{"formula": "monoclinic AlIn₃NP₂As", "sg": "Pm", "xc": "DFT-LDA", "computed energy gap [eV]": 0.00}
{"formula": "NiZn2Al6", "sg": "P-62m", "xc": "OFR2", "computed energy gap [eV]": 0.00}